- single adsorbed Mo atom on Mo(110) surface-alloyed with Pb to 25% of the top layer: transition-state theory on PBEsol with r2SCAN+rVV10's prefactor (remark: not checked against measurements; the adatom is metastable, as it's lower once it enters or rearranges the surface; the added element's arrangement is assumed; the prefactor is assumed, and may be tenfold off) rate per path of exchange with a surface atom (25 °C) 2.4e-16 s⁻¹, rate per path of exchange with a surface atom (100 °C) 1.2e-10 s⁻¹, rate per path of exchange with a surface atom (250 °C) 0.00038 s⁻¹, rate per path of exchange with a surface atom (400 °C) 1.5 s⁻¹
- single W adatom on Ta(110) with 0.25 ML In substituted into the top layer: transition-state theory on r2SCAN+rVV10 (remark: not checked against measurements; a lower route may have been missed; the added element's arrangement is assumed; the prefactor is assumed, and may be tenfold off) rate per path of exchange with a surface atom (25 °C) 6.3e-05 s⁻¹, rate per path of exchange with a surface atom (100 °C) 0.14 s⁻¹, rate per path of exchange with a surface atom (250 °C) 880 s⁻¹, rate per path of exchange with a surface atom (400 °C) 110000 s⁻¹
- a single Cu adatom on Cu(100) with Mo in a quarter of its top layer: transition-state theory on PBEsol (remark: not checked against measurements; the added element's arrangement is assumed; the prefactor is assumed, and may be tenfold off) rate per path of exchange with a surface atom (25 °C) 0.033 s⁻¹, rate per path of exchange with a surface atom (100 °C) 22 s⁻¹, rate per path of exchange with a surface atom (250 °C) 37000 s⁻¹, rate per path of exchange with a surface atom (400 °C) 2.3e+06 s⁻¹
- single adsorbed W atom on W(110) surface-alloyed with Mg to 25% of the top layer: transition-state theory on PBEsol with r2SCAN+rVV10's prefactor (remark: not checked against measurements; the added element's arrangement is assumed; the prefactor is assumed, and may be tenfold off) rate per path of exchange with a surface atom (25 °C) 7.6e-30 s⁻¹, rate per path of exchange with a surface atom (100 °C) 2e-21 s⁻¹, rate per path of exchange with a surface atom (250 °C) 8e-12 s⁻¹, rate per path of exchange with a surface atom (400 °C) 1.7e-06 s⁻¹
- Ir monomer on Al(111): transition-state theory on r2SCAN+rVV10 (remark: this method missed its lab check on barriers; the adatom is metastable, as it's lower once it enters or rearranges the surface; the prefactor is assumed, and may be tenfold off) rate per path of exchange with a surface atom (25 °C) 2.6e+08 s⁻¹, rate per path of exchange with a surface atom (100 °C) 2.5e+09 s⁻¹, rate per path of exchange with a surface atom (250 °C) 3.5e+10 s⁻¹, rate per path of exchange with a surface atom (400 °C) 1.6e+11 s⁻¹
- Mo monomer on Ir(100): transition-state theory on PBEsol with r2SCAN+rVV10's prefactor (remark: the same calculation in r2SCAN+rVV10 missed its lab check on barriers; the prefactor is assumed, and may be tenfold off) rate per path of exchange with a surface atom (25 °C) 2.2e-07 s⁻¹, rate per path of exchange with a surface atom (100 °C) 0.0016 s⁻¹, rate per path of exchange with a surface atom (250 °C) 40 s⁻¹, rate per path of exchange with a surface atom (400 °C) 11000 s⁻¹
- single Mo adatom on Co(0001) with 0.25 ML Cu substituted into the top layer: transition-state theory on RPBE (remark: not checked against measurements; functionals disagree on its spin; the added element's arrangement is assumed; the prefactor is assumed, and may be tenfold off) rate per path of exchange with a surface atom (25 °C) 1.1e-13 s⁻¹, rate per path of exchange with a surface atom (100 °C) 1.7e-08 s⁻¹, rate per path of exchange with a surface atom (250 °C) 0.013 s⁻¹, rate per path of exchange with a surface atom (400 °C) 24 s⁻¹